With DFT-HSE06, we obtain for Pb3CdSnTe5 (space group Cm, no. 8) a calculated band-gap energy of 0.69 eV.
With TASK, we obtain for a (001) film of AgBS2 (about 9 Å thick (on the ordered crystal's own axes), with Te for the outermost S) a calculated band-gap energy of 2.40 eV.